DFT results

Pd2NiIn3 in P4/mmm, tetragonal by r²SCAN => density of states within about 0.4 eV of the Fermi level 0.366 states/eV per atom
Y3GeTe2 in P-3m1, trigonal, neutral tellurium antisite on the germanium site (Te_Ge), 24-atom supercell by DFT-LDA => density of states within about 0.4 eV of the Fermi level 0.421 states/eV per atom